DFT results

crystal	symmetry	case	method	remark	HSE06 migration barrier of interstitial Cu along the lowest-energy path [eV]
monoclinic scandium orthoborate	C2/c	-	a search for hops corrected in HSE06 (with a learned potential, which alone relaxed some or all structures)	-	1.51
rhombohedral Be4B6O13	R3m	-	HSE06 (on a learned potential's structures, which DFT didn't relax again where its forces were small, with any size correction from that potential's own relaxations, and in HSE06's lattice)	-	4.00
Ni6V2O9	C2/m	-	HSE06 (on a learned potential's structures, which DFT didn't relax again where its forces were small, with any size correction from that potential's own relaxations, and in HSE06's lattice)	-	0.17
orthorhombic trinickel diborate	Pnnm	ion: Cu, by: interstitial, directions: 1	HSE06 (on a learned potential's structures, which DFT didn't relax again where its forces were small, with any size correction from that potential's own relaxations, and in HSE06's lattice)	-	1.29
monoclinic Sn2Nb2O7	C2/m	-	HSE06 (on a learned potential's structures, which DFT didn't relax again where its forces were small, with any size correction from that potential's own relaxations, and in HSE06's lattice)	here with no correction for the supercell's size	0.27
orthorhombic Lu2GeO5	Pnnm	ion: Cu, by: interstitial, directions: 1	HSE06 (on a learned potential's structures, which DFT didn't relax again where its forces were small, with any size correction from that potential's own relaxations, and in HSE06's lattice)	here with no correction for the supercell's size	2.05
rhombohedral Mg11Al6Ti6O32	R-3m	ion: Cu, by: interstitial, directions: 1	HSE06 (on a learned potential's structures, which DFT didn't relax again where its forces were small, with any size correction from that potential's own relaxations, and in HSE06's lattice)	-	2.39
wolframite-type InVO4	P2/c	-	a search for hops corrected in HSE06 (with a learned potential, which alone relaxed some or all structures)	here with no correction for the supercell's size	0.5
monoclinic manganese(II) metasilicate	C2/c	-	HSE06 (on a learned potential's structures, which DFT didn't relax again where its forces were small, with any size correction from that potential's own relaxations, and in HSE06's lattice)	-	0.46
rhombohedral FeIn2CrO6	R3	-	HSE06 (on a learned potential's structures, which DFT didn't relax again where its forces were small, with any size correction from that potential's own relaxations, and in HSE06's lattice)	here with no correction for the supercell's size	0.81
rhombohedral yttrium(III) oxide	R-3c	ion: Cu, by: interstitial, directions: 1	HSE06 (on a learned potential's structures, which DFT didn't relax again where its forces were small, with any size correction from that potential's own relaxations, and in HSE06's lattice)	-	0.95
orthorhombic BT4	Pmmn	-	a search for hops corrected in HSE06 (with a learned potential, which alone relaxed some or all structures)	-	0.49
monoclinic Ba3AlTa2NbO12	C2/m	ion: Cu, by: interstitial, directions: 1	HSE06 (on a learned potential's structures, which DFT didn't relax again where its forces were small, with any size correction from that potential's own relaxations, and in HSE06's lattice)	-	3.03
rhombohedral FeIn2GaO6	R3	ion: Cu, by: interstitial, directions: 1	a search for hops corrected in HSE06 (with a learned potential, which alone relaxed some or all structures)	-	1.59
mariinskite (beryllium chromite)	-	ion: Cu, by: interstitial, directions: 1	HSE06 (on a learned potential's structures, which DFT didn't relax again where its forces were small, with any size correction from that potential's own relaxations, and in HSE06's lattice)	-	1.61
triclinic Mg4Ni3Ga2O10	P-1	ion: Cu, by: interstitial, directions: 1	HSE06 (on a learned potential's structures, which DFT didn't relax again where its forces were small, with any size correction from that potential's own relaxations, and in HSE06's lattice)	-	5.14
4H-carborundum	-	ion: Cu, by: interstitial, directions: 1	a search for hops corrected in HSE06 (with a learned potential, which alone relaxed some or all structures)	here with no correction for the supercell's size	1.66
Al3VO6	R3	ion: Cu, by: interstitial, directions: 1	HSE06 (on a learned potential's structures, which DFT didn't relax again where its forces were small, with any size correction from that potential's own relaxations, and in HSE06's lattice)	-	2.48
pyrochlore yttrium digermanate	Fd-3m	ion: Cu, by: interstitial, directions: 1	a search for hops corrected in HSE06 (with a learned potential, which alone relaxed some or all structures)	-	1.96
orthorhombic aluminium oxide	Imma	ion: Cu, by: interstitial, directions: 1	HSE06 (on a learned potential's structures, which DFT didn't relax again where its forces were small, with any size correction from that potential's own relaxations, and in HSE06's lattice)	-	3.68
rhombohedral LiLa2AsO6	R-3	ion: Cu, by: interstitial, directions: 1	HSE06 (on a learned potential's structures, which DFT didn't relax again where its forces were small, with any size correction from that potential's own relaxations, and in HSE06's lattice)	here with no correction for the supercell's size	0.73
tetragonal strontium dioxide	I4/mmm	ion: Cu, by: interstitial, directions: 1	HSE06 (on a learned potential's structures, which DFT didn't relax again where its forces were small, with any size correction from that potential's own relaxations, and in MS2's lattice)	here with no correction for the supercell's size	0.06
pyrochlore Gd2Mn2O7	-	ion: Cu, by: interstitial, directions: 1	a search for hops corrected in HSE06 (with a learned potential, which alone relaxed some or all structures)	-	1.89
Mn2Sb2O7	Fd-3m	ion: Cu, by: interstitial, directions: 1	a search for hops corrected in HSE06 (with a learned potential, which alone relaxed some or all structures)	-	2.02
monoclinic GaCrRh2O6	C2/c	ion: Cu, by: interstitial, directions: 1	HSE06 (on a learned potential's structures, which DFT didn't relax again where its forces were small, with any size correction from that potential's own relaxations, and in HSE06's lattice)	-	1.77
orthorhombic hafnium dioxide	Pbca	ion: Cu, by: interstitial, directions: 1	a search for hops corrected in HSE06 (with a learned potential, which alone relaxed some or all structures)	-	1.93
monoclinic Bi2W3O12	C2/c	ion: Cu, by: interstitial, directions: 1	HSE06 (on a learned potential's structures, which DFT didn't relax again where its forces were small, with any size correction from that potential's own relaxations, and in HSE06's lattice)	-	1.49
tetragonal CeThO4	I41/amd	ion: Cu, by: interstitial, directions: 1	a search for hops corrected in HSE06 (with a learned potential, which alone relaxed some or all structures)	-	1.75
monoclinic nickel tungsten oxide	-	-	a search for hops corrected in HSE06 (with a learned potential, which alone relaxed some or all structures)	-	0.31
cubic In3GaO6	Ia-3	-	HSE06 (on a learned potential's structures, which DFT didn't relax again where its forces were small, with any size correction from that potential's own relaxations, and in HSE06's lattice)	-	0.81
BeAlRhO4	Pnma	ion: Cu, by: interstitial, directions: 1	HSE06 (on a learned potential's structures, which DFT didn't relax again where its forces were small, with any size correction from that potential's own relaxations, and in HSE06's lattice)	-	1.64
cubic Y2Tc2O7	Fd-3m	ion: Cu, by: interstitial, directions: 1	a search for hops corrected in HSE06 (with a learned potential, which alone relaxed some or all structures)	here with no correction for the supercell's size	1.55